Mo3Al intermetallic in Pm-3n, Cr dopant on a Mo site by DFT (r2SCAN) -> Bader charge on Cr 0.21 e, atomic magnetic moment of chromium 1.34 μB, trace of the relaxation volume tensor -3.1 Å³, shortest chromium-molybdenum distance 2.43 angstrom, shortest chromium-aluminum distance 2.74 angstrom
Li diffusion along the Σ11 (113)[1-10] symmetric tilt grain boundary in fcc Rh by RPBE (remark: the same calculation in r2SCAN missed its lab check) -> Q = E_f + Em along [1-10] (E_f = 0 if no defect must form) 2.19 eV, Q = E_f + Em along [33-2] (E_f = 0 if no defect must form) 2.87 eV, activation energy in the easiest direction minus the bulk value -1.04 eV, effective boundary activation energy with segregation, Qgb + E_seg, minus the bulk activation energy (lowest-Q direction) -1.17 eV
ordered Hf0.5Zr0.5O2 in Pc, Si dopant on a Hf site next to a Si dopant on a Hf site, polar orthorhombic phase, Hf and Zr in alternate (001) planes, charge 0, C1 symmetry, local vibrational mode: the 2nd highest of 3 found about its light atoms, mainly a stretch of O-Si by PBEsol at r2SCAN's lattice (remark: its lab check passed, but had no case like this; may lie within the host's longitudinal optical band) -> vibrational wavenumber in the harmonic approximation using a cell with 96 sites and a single k point 777 1/cm
Si2N2O in Cmc21, vanadium (V, which isn't a vacancy) on Si's site, charge -2, spin 3/2, about C1 symmetry by r2SCAN on HSE06 geometries -> total spin population on the N atoms 0.23 electrons, total spin population on the O atoms 0.08 electrons, total spin population on the Si atoms 0.12 electrons, total spin population on the V atoms 2.57 electrons